Calculated properties

[r2SCAN+rVV10] Al2InNP2 (Imm2, no. 44): calculated lowest direct bandgap = 1.307 eV
[DFT-PBEsol] CsCl-type MnPd, +1.2% (001) biaxial strain (remark: not the ground state; without LO-TO splitting): top zone-centre optical mode = 215 cm^-1
[revTPSS] Ba2STe (R3m, no. 160): cell volume per atom = 50.9 Å3/atom
[DFT-r2SCAN] Ti2Si (Immm), on the lattice of Ti2Ga: density of states within about 0.2 eV of the Fermi energy = 0.743 states/eV per atom, ⟨vF⟩ = 3.334 10⁵ m/s, Drude plasma energy ħω_p averaged over directions = 4.149 eV, ⟨ρλ⟩ (orientational average) = 11.77 10⁻¹⁶ Ω m²
[DFT-PBEsol] CdSe3TeZn3 (Cm, no. 8): directional harmonic mean hole mass ⟨1/mh*⟩⁻¹ = 0.187 m0, modulus of rigidity (Hill average) = 21.95 GPa, E_VRH = 58.14 GPa, highest Γ-point phonon frequency of the simulation cell = 202.1 cm^-1, Poisson's ratio (Hill) = 0.324, aggregate compressional wave velocity VP = 3.892 km s⁻¹
[DFT (LDA)] Al2InN4Sc (R-3m, no. 166), -3.6% (0001) biaxial strain: cell volume per atom = 9.3 Å3/atom
[N12] Al2GaLuO6 (R3m, no. 160): average high-frequency dielectric constant = 3.657, directionally averaged long-wavelength refractive index = 1.912, birefringence (ne − no) = -0.043
[DFT-r2SCAN] ZrO2 (P42/nmc), at 5 GPa: calculated lowest direct bandgap = 4.709 eV [measured: ZrO2 (tetragonal, P42/nmc): smallest direct gap 5.87 eV (film, nanostructure, 5 nm layers in Al2O3 nanolaminate, Al2O3 absorption subtracted, optical transmission and reflection)]